First-principles data

According to GGA-PBEsol, InBN2 in P3m1 (on the lattice of GaBN2) has a total (electronic + ionic) dielectric constant of 14.